Computed values

- tetragonal In2Ag2CsAs3 (P-4m2), point defect Sn_In, doped with 25% tin and biaxially strained by -0.75% in the (001) plane: PBEsol lattice constant a 4.381 Å, lattice constant c 10.84 Å, mean distance from the doped site to its 8 nearest neighbours 3.000 Å, change in volume per atom 0.589 %